| formula | symmetry | system | expt. | functional | remark | result |
|---|---|---|---|---|---|---|
| Sc2GeSe4 | P1 | P1 order with 61% unlike pairs | - | r2SCAN | - | hole conductivity effective mass (directional harmonic mean) 0.706 mₑ; energy relative to the ordered C2/m structure 4.182 meV per atom |
| triclinic C₆H₁₇SbN₂O₅ | P-1 | on the lattice of C6H17AsN2O5 | - | PBEsol+D3(BJ) | - | conduction-band effective mass 1.24 mₑ |
| 21R-SiC | R3m | at 8 GPa | SiC (21R, R3m) at ambient pressure: band gap = 2.85 eV (77 K, indirect, exciton energy gap, optical absorption) | HSE06 | - | computed bandgap 2.76 eV |
| cubic Sc₃PbO | Pm-3m | - | - | HSE06 | without LO-TO splitting | highest Γ-point phonon frequency 411 cm^-1 |
| orthorhombic InBPAs | Pmn2₁ | - | - | PBEsol | doubtful: the gap is so narrow that the bands may be crossed or inverted | computed minimum direct energy gap 0.111 eV |
| monoclinic W₄BC | P2/c | - | - | PET-MAD-S 1.6 (machine-learned potential) | - | mean atomic volume 12.7 Å^3/atom |
| cubic MnAl₁₂ | Im-3 | +0.75% uniaxial strain along [111] | - | MACE-MPA-0 (machine-learned potential) | - | ΔE vs. the undeformed cell 0.324 meV per atom; uniaxial stress σ (positive in tension) 0.888 GPa |
| rhombohedral ThBi | R-3m | +2% uniaxial strain along [0001] | - | PBEsol | doubtful | ΔE vs. the undeformed cell 2.759 meV per atom |